- amorphous Ga-Zn oxide (Ga:Zn = 2:1), O atom (bonded to 2 Ga and 1 Zn; 3.82 Å from the defect) at an O vacancy holding one H (charge -1; as H on metal; the missing O was bonded to 3 Ga; nearest metals Ga at 1.7 Å, Ga at 1.8 Å, Ga at 2.2 Å, Zn at 2.9 Å and Ga at 3.1 Å): r2SCAN meta-GGA (remark: not checked against measurements; a learned potential made the glass; metals trap two of the electrons; without the cell's charged background, about 0.2 eV higher per unit of positive charge; with the core hole its sign may differ) O 1s BE shift (initial state only) vs. mean O BE of the defect-free film -0.10 eV, initial-state O 1s core-level binding energy shift relative to the same atom in the defect-free structure -0.06 eV
- Si (elemental silicon), Au_Si-Na_i pair, charge -2, atom: Na with 9 Si at 2.52 to 2.76 Å and 1 Au at 2.55 Å, part of the defect: r2SCAN ΔSCF (remark: such values missed their lab check, which had only other elements; one k-point can split like atoms by about 0.3 eV) Na 1s core-level binding energy shift relative to interstitial Na in charge state +1 -1.66 eV, initial-state Na 1s binding-energy shift with respect to the Na interstitial with charge +1 -1.58 eV, final-state contribution to the Na 1s core-level shift relative to interstitial Na in charge state +1 -0.08 eV